Computed values

| Crystal | Case | Theory | Remark | n-type Schottky barrier with polarisation pointing away from the interface [eV] | Conduction-band offset from the electrode Fermi level (P toward the interface) [eV] | Hole barrier height for polarization directed away from the interface [eV] | EF − EV at the interface that the polarisation points towards [eV] |
|---|---|---|---|---|---|---|---|
| a shorted capacitor of wurtzite Ga0.67Sc0.33N (0001) between Hf(0001) electrodes | 8 cation planes thick, ordered alloy with zigzag chains of the rarer cation, hcp Hf strained to fit the film, single domain | PBEsol on r2SCAN+rVV10 geometries | the same calculation in HSE06 missed its lab check; an interface reacted; rough, as the potential in the film isn't linear | 0.67 | 1.04 | 2.31 | 1.94 |
| short-circuited metal-insulator-metal stack (metal: W(110), insulator: wurtzite Zn0.67Mg0.33O(0001)) | 8 cation planes thick, ordered alloy with zigzag chains of the rarer cation, bcc W strained to fit the film, single domain | LDA on r2SCAN+rVV10 geometries | the same calculation in HSE06 missed its lab check; the electrode is strained by up to 5.7%; an interface reacted; carriers spilled into the film in r2SCAN+rVV10, so barriers and fields reflect a pinned band edge, not the interface | -0.74 | -0.15 | 2.40 | 1.81 |